Simulation summary

[PBEsol on r2SCAN geometries] interstitial Sc in amorphous Si₃N₄, mean over cells' lowest sites (remark: not checked against measurements; a learned potential made the glass; the guest binds to a flaw of the glass in some cells): charge-state transition level (+3/+1) referenced to the VBM = 0.80 eV